crystal, space group, case, theory, result, experimental value
wurtzite aluminum nitride, -, +2% [0001] uniaxial strain, DFT-LDA, calculated bandgap 4.3 eV, unstrained AlN (P63mc): band gap 6.02 eV
AlGa3N2P2, "R3m, no. 160", -, PET-OMat-S (machine-learned potential), C44 54.78 GPa; Poisson's ratio νH in the Hill approximation 0.259; Vickers hardness (empirical model) 8.591 GPa; polycrystalline P-wave velocity 6.434 km s⁻¹; aggregate shear-wave velocity VS 3.671 km s⁻¹; θD from the mean sound velocity 481.7 K, -
RbKCu2Se2, P-3m1, -, PET-OMat-S+D3(BJ) (machine-learned potential), softest optical mode frequency at q = 0 (negative if unstable) 53.49 1/cm, -
Rh3Pt3Au2Zn4, I4/mmm, "-2.4% uniaxial strain along [001], other dimensions held", SevenNet-0 (machine-learned potential), softest optical mode frequency at q = 0 (negative if unstable) 61.87 1/cm, -